DFT results

Compound	Space group	System	Method	Remark	Result
TiN(111), with a full layer of NH in the places of the next N versus amorphous HfO2 with 6.7 OH per nm²	-	initial uptake of MoO2Cl2 with no inhibitor, at 10 Pa precursor	transition-state theory on r2SCAN+rVV10 (no better than guessing on published processes)	this method missed its lab check on sticking probabilities; first steps on ideal surfaces, not a film's selectivity; one patch of a glass that a learned potential made; the limits are for a further step that takes 1 s or no time; this approach missed its lab check on selectivity	lower limit of log10 of the uptake rate on NH-covered TiN over that on HfO2 (250 °C) -4.4; lower limit of log10 of the uptake rate on NH-covered TiN over that on HfO2 (400 °C) -5.6; lower limit of log10 of the uptake rate on NH-covered TiN over that on HfO2 (550 °C) -5.3; upper limit of log10 of the uptake rate on NH-covered TiN over that on HfO2 (250 °C) -0.4; upper limit of log10 of the uptake rate on NH-covered TiN over that on HfO2 (400 °C) -1.0; upper limit of log10 of the uptake rate on NH-covered TiN over that on HfO2 (550 °C) -1.5
InGaZnO₄ in a low-density amorphous state at 5.53 g/cm³	-	O atom (bonded to 3 In; 3.33 Å from the defect) at interstitial H (charge +1; as a hydroxyl; nearest metals Ga at 2.3 Å, Ga at 2.3 Å, Zn at 2.5 Å, In at 2.9 Å and In at 3.0 Å)	LAK on r2SCAN geometries	such values missed their lab check; a learned potential made the glass; includes a lasting rearrangement of the glass	¹⁷O quadrupolar coupling constant C_Q 3.88 MHz
amorphous SiO₂ surface with 4.1 F atoms per nm²	-	reaction F* + aniline → NHPh* + HF, A = 1.45 nm², P = 10 Pa	transition-state theory on HSE06-D3(BJ)//r2SCAN+rVV10	r2SCAN+rVV10 missed its lab check on sticking probabilities; one patch of a glass that a learned potential made; the slab has a lower form	Arrhenius activation energy at 250 °C, relative to the adsorbed state 1.40 eV; log10 k_fwd (k_fwd in s⁻¹, adsorbed reactant) at 250 °C -1.7; log10(k_−1/s⁻¹) for the reverse step at 250 °C 8.0; base-10 logarithm of the reactive sticking coefficient, 250 °C -12.2
C	Fd-3m	Fe migration by the interstitial mechanism, path: the lowest for long-range travel, charge 0	r²SCAN	-	migration barrier Em 1.10 eV